First-principles data

We ran HSE on AgCs5Cl4 [I4/mmm] (-0.8% [001] uniaxial strain) and found that its cell parameter a is 5.077 Å, its lattice parameter c is 35.60 Å, its ρ_calc is 3.309 g/cm³, its nearest-neighbor distance averaged over all atoms is 3.492 Å, its distance from silver to the closest atom in its first coordination shell is 3.590 Å and its maximum first-shell bond length around silver is 3.736 Å. When Cd5MgTe6 [C222] (+3% shear, axes [010] and [001]) is calculated with SevenNet-l3i5 (machine-learned potential), the strain energy per atom is 1.643 meV/atom and the shearing stress (τ) is 0.488 GPa. When CrWN [P4/nmm] is calculated with PBEsol+DMFT, the largest lasting magnetic moment of any d shell in the paramagnetic regime is 0.175 Bohr magnetons, the maximum instantaneous local moment of a d shell is 1.856 Bohr magnetons and the mass enhancement m*/m is 1.189. When AlSi3C3N [Pm] is calculated with GGA-PBEsol, the cell volume per atom is 10.4 Å³/atom. When InBi2TeSe3Cl [Cm] is calculated with PBEsol+D3, the cell volume per atom is 26.5 Å³/atom. When Au6Nb2Ta [R-3m] (pressure: 6 GPa) is calculated with OFR2, the cell volume per atom is 16.4 Å³/atom. We ran HSE on Ag2SbAlTe4 [I-4] (remark: doubtful: the cell is unstable against strain in DFT) and found that its elastic modulus C11 is 47.30 GPa, its elastic modulus C12 is 34.18 GPa, its elastic modulus C13 is 34.79 GPa, its elastic modulus C33 is 49.17 GPa and its elastic modulus C44 is -18.24 GPa. When Ge4SF6 [R3] is calculated with N12-SX, the calculated energy gap is 4.22 eV. When Ir2SrAs2 [I4/mmm] is calculated with AM05, the cell volume per atom is 19.7 Å³/atom. When CuCo2Ta3 [P-3m1] is calculated with EAM (force field), the cell volume per atom is 14.1 Å³/atom. When Au2InSnSb2 [R3m] is calculated with HSE (remark: without LO-TO splitting), the maximum zone-center phonon frequency (no LO-TO splitting) is 124 cm^-1. We ran r²SCAN on Zn3Hg3Se2S2Te2 [Cm] and found that its formation energy is -0.46 eV/atom. We ran HSE on GaPdAg [P-6m2] and found that its cell volume per atom is 16.0 Å³/atom. When L12 Ir3V is calculated with GGA-PBEsol, the density of electronic states g(E) within roughly 0.2 eV on either side of the Fermi level is 0.553 states/eV per atom and the Fermi velocity averaged over the Fermi surface is 4.734 10⁵ m/s. We ran evGW@r2SCAN on SnMgBr6 [R-3] (+3% biaxial (0001) strain at constant perpendicular cell length) and found that its calculated energy gap is 3.48 eV. We ran ωB97X on Rb2Ag2SeTe [P-6m2] (-3% biaxial strain in the (10-10) plane) and found that its cell volume per atom is 31.6 Å³/atom.